DFT results

bare tungsten(110), reaction [C4H9S]* + AlCl3 → Cl* + [C4H9S]AlCl2* at a full inhibitor layer of butanethiol (bound by BuSH → C4H9S* + ½ H2; 6.1 per nm²), supercell area 1.48 nm², p_gas = 10 Pa by transition-state theory on optB88-vdW//r²SCAN+rVV10 (remark: not checked against measurements; from a constrained structure, not a true saddle; the top may be a constrained point on the way into the layer; with estimated vibrations) → log10 of the rate constant from the adsorbed state in s⁻¹ at 250 °C -15.7